Computed values

1. Au3GeS4 (Pmn2_1): LDA theoretical bandgap energy 0.00 eV